First-principles data

crystal; system; theory; remark; result
As substituting for Si at the CoSi2(110)/Si(110) interface; 1.59×10¹⁴ atoms/cm²; HSE06; "the contact is strongly strained; an idealized interface; the same calculation in r2SCAN failed its lab check"; "segregation energy (from the interior of Si) -0.68 eV; segregation energy (from the interior of CoSi2) -0.58 eV; partition energy (inside CoSi2 less inside Si) -0.09 eV"
H in an interfacial interstitial site of the Si0.5Ge0.5/Si(110) heterostructure; 1.19×10¹⁴ atoms/cm²; r2SCAN; the alloy is an ordered stand-in; "segregation energy (from the interior of Si) 0.01 eV; segregation energy (from the interior of Si0.5Ge0.5) -0.03 eV; partition energy (inside Si0.5Ge0.5 less inside Si) 0.04 eV"
Si incorporated on Al or In sites at the In0.5Al0.5As/InP(001) heterojunction interface; 1.43×10¹⁴ atoms/cm²; r2SCAN; -; "segregation energy (from the interior of InP) -0.06 eV; segregation energy (from the interior of In0.5Al0.5As) -0.27 eV; partition energy (inside In0.5Al0.5As less inside InP) 0.21 eV"
Mn incorporated on Ga or In sites at the In0.25Ga0.75As/GaAs(001) heterojunction interface; 1.56×10¹⁴ atoms/cm²; HSE06; -; "segregation energy (from the interior of GaAs) -0.21 eV; segregation energy (from the interior of In0.25Ga0.75As) 0.03 eV; partition energy (inside In0.25Ga0.75As less inside GaAs) -0.24 eV"
tellurium occupying the silicon site at the interface of GaP grown on (001)-oriented silicon; 1.69×10¹⁴ atoms/cm²; HSE06; -; segregation energy (from the interior of Si) -0.25 eV
Te substituting for Si at the NiSi2(001)/Si(001) interface; 0.84×10¹⁴ atoms/cm²; r2SCAN; "an idealized interface; this method failed its lab check"; "segregation energy (from the interior of Si) -0.51 eV; segregation energy (from the interior of NiSi2) -1.21 eV"
substitutional Ge on the Si site at the C54-TiSi2(311)/Si(111) interface; 1.3×10¹⁴ atoms/cm²; r2SCAN; "the contact is strongly strained; an idealized interface; this method failed its lab check"; "segregation energy (from the interior of Si) -0.07 eV; segregation energy (from the interior of C54-TiSi2) -0.25 eV; partition energy (inside C54-TiSi2 less inside Si) 0.18 eV"
Pt substituting for W at the WSi2(110)/Si(001) interface; 1.12×10¹⁴ atoms/cm²; HSE06; "another sort of site lies lower; an idealized interface; the same calculation in r2SCAN failed its lab check"; "segregation energy (from the interior of WSi2) -2.68 eV; shift of the electron barrier (doped less clean) -0.01 eV"
Si0.75Ge0.25/Si(110) heterojunction with Zn on an interfacial Ge or Si site; 1.19×10¹⁴ atoms/cm²; r2SCAN; the alloy is an ordered stand-in; "segregation energy (from the interior of Si) -0.21 eV; segregation energy (from the interior of Si0.75Ge0.25) 0.04 eV; partition energy (inside Si0.75Ge0.25 less inside Si) -0.24 eV"
Ti in place of Ni at the interface of NiSi2(001) on Si(001); 1.69×10¹⁴ per cm²; r2SCAN; "another sort of site lies lower; an idealized interface; this method failed its lab check"; "segregation energy (from the interior of NiSi2) -0.06 eV; shift of the electron barrier (doped less clean) -0.05 eV"
Pt substituting for Ni at the type-A NiSi2(111)/Si(111) interface; 1.95×10¹⁴ atoms/cm²; r2SCAN; "an idealized interface; this method failed its lab check"; "segregation energy (from the interior of NiSi2) -0.25 eV; shift of the electron barrier (doped less clean) -0.02 eV"
selenium substituted for nitrogen at the interface of In0.25Ga0.75N grown on GaN(0001); 0.95×10¹⁴ atoms/cm²; r2SCAN; -; "segregation energy (from the interior of GaN) -0.78 eV; segregation energy (from the interior of In0.25Ga0.75N) -0.18 eV"
Fe as an interstitial at the interface of SiO2 on Si(110), abrupt model; 1.59×10¹⁴ per cm²; HSE06; "a nearly equal site gives another shift; an idealized interface; this method failed its lab check"; "segregation energy (from the interior of Si) 0.11 eV; potential step from the dopant (rise of SiO2's bands against Si's) 0.07 eV"
Ge on (001)-oriented Si0.25Ge0.75 with N occupying Ge or Si lattice sites at the interface; 1.59×10¹⁴ atoms/cm²; HSE06; "another sort of site lies lower; the alloy is an ordered stand-in"; "segregation energy (from the interior of Si0.25Ge0.75) 0.00 eV; segregation energy (from the interior of Ge) -0.15 eV; partition energy (inside Ge less inside Si0.25Ge0.75) 0.15 eV"
Pt dopant on the interfacial Ni site of the NiSi(001)/Si(001) contact; 1.12×10¹⁴ atoms/cm²; HSE06; "the contact is strongly strained; an idealized interface; the same calculation in r2SCAN failed its lab check"; segregation energy (from the interior of NiSi) -0.28 eV
Cl in an interfacial interstitial site of the Si0.5Ge0.5/Si(111) heterostructure; 1.95×10¹⁴ atoms/cm²; HSE06; the alloy is an ordered stand-in; "segregation energy (from the interior of Si) -0.23 eV; segregation energy (from the interior of Si0.5Ge0.5) 0.03 eV; partition energy (inside Si0.5Ge0.5 less inside Si) -0.26 eV"
Fe incorporated on Al or Ga sites at the Al0.25Ga0.75As/GaAs(001) heterojunction interface; 1.56×10¹⁴ atoms/cm²; HSE06; -; "segregation energy (from the interior of GaAs) -0.01 eV; segregation energy (from the interior of Al0.25Ga0.75As) -0.01 eV; partition energy (inside Al0.25Ga0.75As less inside GaAs) 0.00 eV; shift of the band offsets (Al0.25Ga0.75As less GaAs) 0.01 eV"
gallium replacing silicon at the interface between type-B NiSi2(111) and Si(111); 1.95×10¹⁴ atoms/cm²; r2SCAN; "an idealized interface; this method failed its lab check"; "segregation energy (from the interior of Si) -0.61 eV; segregation energy (from the interior of NiSi2) 0.48 eV; partition energy (inside NiSi2 less inside Si) -1.09 eV; shift of the electron barrier (doped less clean) 0.04 eV"
Si-on-Si0.75Ge0.25(001) heterojunction with Bi incorporated on an interfacial Ge or Si lattice site; 1.66×10¹⁴ atoms/cm²; HSE06; the alloy is an ordered stand-in; "segregation energy (from the interior of Si0.75Ge0.25) 0.00 eV; segregation energy (from the interior of Si) -0.03 eV; partition energy (inside Si less inside Si0.75Ge0.25) 0.02 eV"
Zn substituting for In at the TiN(001)/InP(001) interface; 1.43×10¹⁴ atoms/cm²; r2SCAN; "a nearly equal site gives another shift; the reference site may not be converged; an idealized interface; this method failed its lab check on Si and Ge"; segregation energy (from the interior of InP) -0.52 eV
substitutional Si at the Al(001)/Ge(001) interface, on the Ge site; 1.55×10¹⁴ atoms/cm²; r2SCAN; "an idealized interface; this method failed its lab check"; "segregation energy (from the interior of Ge) 0.02 eV; shift of the electron barrier (doped less clean) 0.00 eV"
P_Si at the C49-TiSi2(021)/Si(110) interface; 1.19×10¹⁴ atoms/cm²; HSE06; "the contact is strongly strained; the reference site may not be converged; an idealized interface; the same calculation in r2SCAN failed its lab check"; "segregation energy (from the interior of Si) -1.16 eV; segregation energy (from the interior of C49-TiSi2) -0.57 eV; partition energy (inside C49-TiSi2 less inside Si) -0.59 eV"
Bi on the shared Ge/Si sublattice at the interface of CoSi2(001) with Si0.5Ge0.5(001); 1.62×10¹⁴ atoms/cm²; r2SCAN; "the contact is strongly strained; a lone dopant may differ; an idealized interface; this method failed its lab check"; "segregation energy (from the interior of Si0.5Ge0.5) -0.71 eV; segregation energy (from the interior of CoSi2) -1.79 eV; partition energy (inside CoSi2 less inside Si0.5Ge0.5) 1.08 eV"
interfacial In occupying an Ge-or-Si site in the Ti5Si3(0001)/Si0.5Ge0.5(111) contact; 1.88×10¹⁴ atoms/cm²; r2SCAN; "another sort of site lies lower; the contact is strongly strained; an idealized interface; this method failed its lab check"; "segregation energy (from the interior of Si0.5Ge0.5) -1.42 eV; segregation energy (from the interior of Ti5Si3) -1.77 eV; partition energy (inside Ti5Si3 less inside Si0.5Ge0.5) 0.35 eV"
Se in place of Si at the interface of MoSi2(110) on Si(001); 1.12×10¹⁴ per cm²; HSE06; "the reference site may not be converged; an idealized interface; the same calculation in r2SCAN failed its lab check"; "segregation energy (from the interior of Si) -2.30 eV; segregation energy (from the interior of MoSi2) -2.88 eV; partition energy (inside MoSi2 less inside Si) 0.58 eV"
Si incorporated on Al or Ga sites at the Al0.5Ga0.5As/GaAs(001) heterojunction interface; 1.56×10¹⁴ atoms/cm²; r2SCAN; -; "segregation energy (from the interior of GaAs) 0.01 eV; segregation energy (from the interior of Al0.5Ga0.5As) 0.00 eV; partition energy (inside Al0.5Ga0.5As less inside GaAs) 0.01 eV"
F as an interstitial at the interface of TiC(111) on 4H-SiC(0001); 3.05×10¹⁴ per cm²; HSE06; "the reference site may not be converged; a lone dopant may differ; an idealized interface; the same calculation in r2SCAN failed its lab check on Si and Ge"; "segregation energy (from the interior of 4H-SiC) -4.23 eV; segregation energy (from the interior of TiC) -1.75 eV; partition energy (inside TiC less inside 4H-SiC) -2.48 eV"
substitutional Zn on the Ga site at the Pt(001)/GaN(0001) interface; 0.71×10¹⁴ atoms/cm²; r2SCAN; "the reference site may not be converged; an idealized interface; this method failed its lab check on Si and Ge"; segregation energy (from the interior of GaN) -0.60 eV
Bi in place of Si at the interface of C49-TiSi2(131) on Si(111); 1.3×10¹⁴ per cm²; r2SCAN; "the reference site may not be converged; an idealized interface; this method failed its lab check"; "segregation energy (from the interior of Si) -1.20 eV; segregation energy (from the interior of C49-TiSi2) -2.42 eV; partition energy (inside C49-TiSi2 less inside Si) 1.21 eV"
Li in an interfacial interstitial site of the Si0.75Ge0.25/Si(001) heterostructure; 0.84×10¹⁴ atoms/cm²; r2SCAN; the alloy is an ordered stand-in; "segregation energy (from the interior of Si) -0.08 eV; segregation energy (from the interior of Si0.75Ge0.25) 0.02 eV"
P substituting for Si at the TiN(001)/Si(001) interface; 0.67×10¹⁴ atoms/cm²; r2SCAN; "the reference site may not be converged; an idealized interface; this method failed its lab check"; segregation energy (from the interior of Si) -1.43 eV
In in place of Si at the interface of Al(001) on Si(001); 1.69×10¹⁴ per cm²; r2SCAN; "another sort of site lies lower; the contact is strongly strained; a lone dopant may differ; an idealized interface; this method failed its lab check"; segregation energy (from the interior of Si) -0.99 eV